Simulation summary

Crystal & Symmetry & Theory & E$_{surf}$ [J m-2] \\
\hline
GaPt(201) surface & P2$_{1}$3 & r2SCAN meta-GGA & 1.3 \\
Zr$_{5}$Sb$_{3}$N(0001) surface & P6$_{3}$/mcm & r2SCAN meta-GGA & 1.2 \\